We ran r²SCAN on Sr$_2$Pd$_6$InSb (space group #12) and found that its computed band gap with spin-orbit coupling is 0.00 eV. We ran r²SCAN on Ta$_3$VMn$_4$ (space group #123) and found that its density is 12 g/cm³. When K$_2$BeVSe$_4$ (space group #70) is calculated with r²SCAN+rVV10, the nearest neighbours (Be–Se) is 2.25 Å, the nearest neighbours (V–Se) is 2.33 Å and the nearest neighbours (K–Se) is 3.40 Å. We ran r²SCAN+U on In$_2$CrPuO$_8$ (space group #65) and found that its formation energy is -2.1 eV per atom. When NpSb (space group P4/mmm) is calculated with r²SCAN+rVV10, the interband ε2 (3 eV) is 14 and the interband ε2 (5 eV) is 10. When silver diphosphide (space group #12) is calculated with HSE, the computed band gap is 0.0 eV. We ran r²SCAN on lisiguangite (BiCuPtS$_3$) and found that its field gradient Vzz (Bi) is -34.0 ×10²¹ V/m², its field gradient's asymmetry (Bi) is 0.70, its quadrupole coupling size (Bi) is 346 MHz, its highest NQR line (Bi) is 55.4 MHz, its field gradient Vzz (Cu) is 1.93 ×10²¹ V/m² and its field gradient's asymmetry (Cu) is 0.16. We ran r²SCAN on CsCl-type GdAl and found that its elastic constant (C11) is 79.8 GPa, its elastic constant (C12) is 53.9 GPa and its elastic constant (C44) is 66.3 GPa. We ran r²SCAN on AgTeO4 (space group Cccm) and found that its electron mass (along c) is 0.67 m_e, its electron mass (along b) is 5.4 m_e and its electron mass (along a) is 5.8 m_e. When C$_{12}$H$_{21}$BrO$_3$ (space group #2) is calculated with r²SCAN+rVV10, the computed least direct gap is 4.80 eV. We ran r²SCAN+rVV10 on Mg$_4$MnTe$_5$ (space group #82) and found that its formation energy is -0.9 eV per atom. We ran r²SCAN+rVV10 on Cs6PbCl8 (space group R-3) and found that its mean electron effective mass is 2.70 electron masses. When ordered Ba$_{0.5}$Ca$_{0.5}$S (space group #166) is calculated with r²SCAN+rVV10, the bulk modulus is 53 GPa. When Ra$_3$Ti$_2$S$_7$ (space group #139) is calculated with r²SCAN+rVV10, the electron mass (in the ab plane) is 0.17 m_e. When SrAg$_2$InS$_4$ (space group #121) is calculated with r²SCAN, the permittivity at 633 nm (ε1) is 6.4 and the permittivity at 633 nm (ε2) is 0.99. When PtAgSb$_6$ (space group #12) is calculated with r²SCAN+rVV10, the electrons per atom (filled shells, Sb 5p) is 3.3 and the band centre from the Fermi level (filled shells, Sb 5p) is -3.46 eV. When MgCrPaO$_6$ (space group #5) is calculated with r²SCAN, the hole mass (at 15° from [101]) is 2.0 m_e, the hole mass (along b) is 3.8 m_e and the hole mass (at 13° from [10−1]) is 10 m_e. We ran r²SCAN+U on CaTiO(PO$_4$) (space group #15) and found that its electrons per atom (filled shells, Ti 3d) is 2.1, its band centre from the valence band top (filled shells, Ti 3d) is -2.89 eV, its electrons per atom (filled shells, P 3p) is 1.0, its band centre from the valence band top (filled shells, P 3p) is -7.87 eV, its electrons per atom (filled shells, O 2p) is 5.1 and its band centre from the valence band top (filled shells, O 2p) is -5.18 eV. We ran r²SCAN+rVV10 on KTlTaBr6 (space group P-31c) and found that its other spins edge below the valence band top is 2.17 eV and its other spins edge above the conduction band bottom is 0.42 eV. When Rh4Zn2GaSn (space group P4/mmm) is calculated with r²SCAN, the states at the Fermi level per eV per atom of its element (Rh 4d) is 0.21, the states at the Fermi level per eV per atom of its element (Zn 3d) is 0.007, the states at the Fermi level per eV per atom of its element (Ga 4s) is 0.018, the states at the Fermi level per eV per atom of its element (Ga 4p) is 0.10, the states at the Fermi level per eV per atom of its element (Sn 5s) is 0.020 and the states at the Fermi level per eV per atom of its element (Sn 5p) is 0.13. When ordered Sn$_{0.75}$Ge$_{0.25}$Se (space group #6) is calculated with r²SCAN+rVV10, the hole mass (along b) is 0.23 m_e, the hole mass (at 10° from the normal to the bc plane) is 0.30 m_e and the hole mass (at 10° from c) is 1.8 m_e. When Mo$_4$Mn$_3$ (space group #191) is calculated with r²SCAN, the width of hyperbolic range is 0.00 eV and the mean interband ε2 from 800 to 2500 nm is 71. When RuGe (space group #221) is calculated with r²SCAN, the colour CIELAB (L*) is 74, the colour CIELAB (a*) is 0.00, the colour CIELAB (b*) is -9 and the colour CIELAB (C*) is 9. We ran r²SCAN+U+rVV10 on Cs$_3$NaMnCl$_6$ (space group #167) and found that its electrons per atom (filled shells, Cs 5p) is 6.0, its band centre from the valence band top (filled shells, Cs 5p) is -6.72 eV, its electrons per atom (filled shells, Mn 3d) is 5.2, its band centre from the valence band top (filled shells, Mn 3d) is -2.56 eV, its electrons per atom (filled shells, Cl 3p) is 5.7 and its band centre from the valence band top (filled shells, Cl 3p) is -1.72 eV.